[ωB97M-V/SMD//B3LYP-D4] second transition state for Ga–Sb bond cleavage in Ga(OH)2(H2O)-SbH2 (GaSb cluster model) by HCl in aqueous solution, 3 further explicit waters, etchant at 1 mol/L, its parts already together, a path on which the metal first binds the new group; at this point: 2 H transfers: Wiberg bond index of the Ga–Sb bond to the leaving group = 0.81, intrinsic atomic orbital (IAO) charge on the Ga center = 0.93 e, IAO charge on the leaving Sb = 0.43 e
[transition-state theory on optB88-vdW//r2SCAN+rVV10] a-HfO2 slab with 6.7 surface OH per nm², reaction O-H* + Hf(NEtMe)4 → O-Hf(NEtMe)3* + HNEtMe (Hf(NEtMe)4 = tetrakis(ethylmethylamido)hafnium) at a full inhibitor layer of trimethoxy(propyl)silane (bound by Si(nPr)(OMe)3 + H* → SiC5H13O2* + CH4O; 2.5 per nm²), less one molecule per cell,, 1.19 nm² supercell, gas pressure 10 Pa (remark: not checked against measurements; crowded by its periodic images; one patch of a glass that a learned potential made; with estimated vibrations): log10 of the site-normalized net reaction rate in s⁻¹ at 150 °C, with competing channels neglected = -6.4, log10 of the site-normalized net reaction rate in s⁻¹ at 250 °C, with competing channels neglected = -6.4, log10 of the site-normalized net reaction rate in s⁻¹ at 350 °C, with competing channels neglected = -6.4
[ωB97X-D3(BJ)] transition state for the gas-phase protolysis reaction SiH(CH3)3 + CH3OH → Si(CH3)3(OCH3) + H2, singlet pathway: H–H bond-forming distance = 1.19 Å, Mayer bond order for the newly forming hydrogen–hydrogen bond = 0.34
[ωB97M(2)//PBE0-D3(BJ)] gas-phase reaction SiMe2(OMe)2 → SiHMe2(OMe) + HCHO (remark: not checked against measurements): Δ‡H at 298 K (one step) = 302.8 kJ/mol